* Cu adatom at a close-packed Al(100) step: RPBE energy at the step's foot relative to the terrace -0.126 eV
* gas-phase reaction GaBr3(AsH3) → GaBr3 + AsH3: a collision-limit estimate on ωB97M(2)//PBE0-D3(BJ) (remark: not checked against measurements; at the collision or kT/h limit) log10 of an upper bound on the high-pressure rate constant in s⁻¹ (400 °C) 13.1
* GaN, Si substitutional on N (SiN), spin-polarized, total moment 0 μB at charge state +3 and 1 μB at charge state +2: DD-r²SCAN (remark: it has rearranged away from the named sites; one charge is never the lowest (negative U); the same atoms are lower as another defect) transition level above valence band (+3/+2) 1.63 eV, transition level below conduction band (+3/+2) 2.07 eV
* the reaction Ru(chd)* + O* → Ru* + cyclo[CH(O)CH2CH2CHCHCH]* on Ru(10-15), chd: 1,3-cyclohexadiene: harmonic transition-state theory on optB88-vdW//rev-vdW-DF2 (remark: the same calculation in rev-vdW-DF2 missed its lab check on barriers; the barrier may be too low, as DFT didn't follow the whole path; the barrier may be far too high, as the path may not begin at the reactant's lowest pose; only an estimate, as no saddle converged) log10 of the forward rate constant in s⁻¹ (200 °C, per site at unit coverages) -4.8, log10 of the forward rate constant in s⁻¹ (300 °C, per site at unit coverages) -1.6, log10 of the forward rate constant in s⁻¹ (400 °C, per site at unit coverages) 0.6, log10 of the backward rate constant in s⁻¹ (300 °C, per site at unit coverages) 10.5